Computed values

crystal; case; method; remark; result
a-InGaZnO4 (cooling rate 270 K/ps); "Ga atom (bonded to 4 O; 3.40 Å from the defect) at interstitial H (charge +1; as a hydroxyl; nearest metals Ga at 2.5 Å, Zn at 2.5 Å, Ga at 2.7 Å, Ga at 3.4 Å and In at 3.4 Å)"; DFT (r2SCAN); "such values missed their lab check; a learned potential made the glass"; "quadrupole coupling C_Q of ⁷¹Ga -19.7 MHz; field-gradient asymmetry η 0.31"
In-Ga-O in the amorphous phase (In:Ga at. ratio 1:5); "Ga atom (bonded to 4 O; 1.62 Å from the defect) at an O vacancy holding one H (charge -1; as H on metal; the missing O was bonded to 3 Ga; nearest metals Ga at 1.6 Å, In at 1.8 Å, Ga at 2.1 Å, Ga at 3.1 Å and Ga at 3.4 Å)"; DFT (r2SCAN); "such values missed their lab check; a learned potential made the glass; metals trap two of the electrons, and in HSE06 such forms are almost never as stable as charge +1"; "quadrupole coupling C_Q of ⁷¹Ga -21.2 MHz; field-gradient asymmetry η 0.56"
amorphous indium gallium zinc oxide with an atomic ratio of In:Ga:Zn = 2:1:2; "Ga atom (bonded to 4 O; 2.73 Å from the defect) at interstitial H (charge +1; as a hydroxyl; nearest metals In at 2.5 Å, Ga at 2.7 Å, In at 2.7 Å, In at 2.9 Å and Ga at 2.9 Å)"; HSE06 on r2SCAN geometries; "such values missed their lab check; a learned potential made the glass"; quadrupole coupling C_Q of ⁷¹Ga -18.8 MHz
amorphous form of Ga2O3; "Ga atom (bonded to 5 O; 2.40 Å from the defect) at an O vacancy holding one H (charge +1; as H on metal; the missing O was bonded to 3 Ga; nearest metals Ga at 1.8 Å, Ga at 1.9 Å, Ga at 2.4 Å, Ga at 3.3 Å and Ga at 3.6 Å)"; DFT (r2SCAN); "such values missed their lab check; a learned potential made the glass"; "quadrupole coupling C_Q of ⁷¹Ga 6.8 MHz; field-gradient asymmetry η 0.75"
amorphous indium gallium zinc oxide with an atomic ratio of In:Ga:Zn = 3:2:1; Ga atom (bonded to 4 O at 1.81 to 1.88 Å) (the higher in coupling of 2 such), non-defective cell, melt-quench realization 2; DFT (r2SCAN); "such values missed their lab check; a learned potential made the glass"; "quadrupole coupling C_Q of ⁷¹Ga 28.0 MHz; field-gradient asymmetry η 0.85"
amorphous In-Ga oxide (In:Ga = 2:1); "Ga atom (bonded to 4 O; 2.93 Å from the defect) at an O vacancy holding two H (charge +2; as one H on metal and a hydroxyl; the missing O was bonded to 3 In and 1 Ga; nearest metals In at 2.1 Å, Ga at 2.1 Å, In at 2.4 Å, In at 2.6 Å and In at 3.3 Å)"; LAK on r2SCAN geometries; "such values missed their lab check; a learned potential made the glass"; quadrupole coupling C_Q of ⁷¹Ga 17.3 MHz
amorphous indium gallium zinc oxide with an atomic ratio of In:Ga:Zn = 1:1:4; "Ga atom (bonded to 4 O; 3.81 Å from the defect) (the lower in coupling of 2 such) at interstitial H (charge -1; as H on metal; nearest metals Zn at 1.6 Å, Zn at 1.7 Å, Zn at 2.9 Å, Ga at 3.2 Å and In at 3.5 Å)"; HSE06 on r2SCAN geometries; "such values missed their lab check; a learned potential made the glass; usually not the lowest form at this charge; includes a lasting rearrangement of the glass"; quadrupole coupling C_Q of ⁷¹Ga -19.7 MHz
amorphous indium gallium zinc oxide with an atomic ratio of In:Ga:Zn = 2:2:1; "Ga atom (neighbours O at 1.85, 1.87, 1.87 and 1.88 Å; nearest metal In at 3.17 Å; 3.57 Å from the defect) at interstitial H (charge +1; as a hydroxyl; nearest metals Ga at 2.3 Å, Ga at 2.3 Å, Zn at 2.4 Å, Zn at 2.5 Å and In at 2.6 Å)"; LAK on r2SCAN geometries; "such values missed their lab check; a learned potential made the glass; includes a lasting rearrangement of the glass"; "quadrupole coupling C_Q of ⁷¹Ga -13.2 MHz; field-gradient asymmetry η 0.64"